formula  symmetry  case  functional  remark  result  measured
Ti2Si3C5  R3m  -  SCAN  doubtful: it includes the strain energy of another functional's geometry  formation energy -0.3 eV/atom  -
Fe2Si  No. 164  -  r2SCAN meta-GGA  doubtful: it includes the strain energy of another functional's geometry  formation energy -0.2 eV/atom  Fe2Si (phase not stated): formation enthalpy = -0.269 eV/atom
51R-SiC  -  +1.6% isotropic strain within the (0001) plane  DFT (PBE)  -  ε⊥ (normal to the (0001) plane) -0.293 %  -
RuScLa2O6  No. 225  -  DFT-LDA  -  net magnetization 0.0 μB/atom  -